Calculated properties

GaN, Ag atom occupying a Ga lattice site, q = -1, S = 1/2, approximately C_3v symmetry; PBEsol on HSE06 geometries; net spin on all the Ag atoms: 0.29 electrons; net spin on all the Ga atoms: 0.03 electrons; net spin on all the N atoms: 0.68 electrons
tetragonal SrTiO3, Ag atom occupying a Ti lattice site, spin-1 center in the -1 charge state, symmetry close to C1; PBEsol on HSE06 geometries (remark: some of the distortion may be the host's own); net spin on all the Ag atoms: 0.76 electrons; net spin on all the O atoms: 1.10 electrons; net spin on all the Sr atoms: -0.02 electrons; net spin on all the Ti atoms: 0.16 electrons